DFT results

alpha-quartz SiO2 (P3221), C on Si's site next to Ga on Si's site, charge 0, C1 symmetry, local vibrational mode: the 2nd highest of 2 by RPBE at r2SCAN's lattice (remark: its lab check passed, but had no case like this) -> harmonic vibrational frequency 1332 cm-1